{"formula": "MgTaCo4Ga2", "sg": "P4/mmm", "xc": "optB88-vdW", "total magnetic moment per atom [Bohr magnetons per atom]": 0.14}
{"formula": "HfTiCoSi2", "sg": "I-4m2", "xc": "r²SCAN", "total magnetic moment per atom [Bohr magnetons per atom]": 0.35}
{"formula": "Rb2TiH5", "sg": "P4/mmm", "xc": "r²SCAN", "total magnetic moment per atom [Bohr magnetons per atom]": 0.12}
{"formula": "DyNiAl2", "sg": "Cmcm", "xc": "GGA-PBEsol", "total magnetic moment per atom [Bohr magnetons per atom]": 1.24}
{"formula": "Mg3MnO4", "sg": "Pmmm", "xc": "r²SCAN", "total magnetic moment per atom [Bohr magnetons per atom]": 0.00}
{"formula": "Hg2Mn2STe3", "sg": "Pmmm", "xc": "LDA", "total magnetic moment per atom [Bohr magnetons per atom]": 1.19}
{"formula": "BiTl2FeO6", "sg": "R3", "xc": "PBEsol+SOC", "remark": "not the ground state", "total magnetic moment per atom [Bohr magnetons per atom]": 0.50}
{"formula": "CoPt4", "sg": "I4/mmm", "case": "FM", "xc": "GGA-PBEsol", "total magnetic moment per atom [Bohr magnetons per atom]": 0.55}
{"formula": "HfZr2Mn3", "sg": "P-3m1", "case": "FM", "xc": "SCAN", "total magnetic moment per atom [Bohr magnetons per atom]": 1.38}
{"formula": "Pt4CoCu5", "sg": "C2/m", "xc": "GGA-PBEsol", "total magnetic moment per atom [Bohr magnetons per atom]": 0.26}
{"formula": "Co2Pt3Ni2", "sg": "I4mm", "xc": "SOGGA", "total magnetic moment per atom [Bohr magnetons per atom]": 0.85}
{"formula": "Gd2CN2O2", "sg": "P-3m1", "case": "+1.5% equibiaxial strain in (0001)", "xc": "HSE", "total magnetic moment per atom [Bohr magnetons per atom]": 2.00}